HISS + transition-state theory with r2SCAN prefactors run on two hydrogen atoms substituting for one oxygen atom in a low-density amorphous InGaZnO4 model (5.24 g/cm³), site-averaged value (remark: a learned potential made the glass; not checked against measurements) finished: common logarithm of the lowest-barrier rate per second for one of two metal-bound H moving to form a hydroxyl, the other H staying on metal, q = 0, 100 °C = -10.3, common logarithm of the lowest-barrier rate per second for one of two metal-bound H moving to form a hydroxyl, the other H staying on metal, q = 0, 250 °C = -3.5, common logarithm of the lowest-barrier rate per second for one of two metal-bound H moving to form a hydroxyl, the other H staying on metal, q = 0, 400 °C = 0.3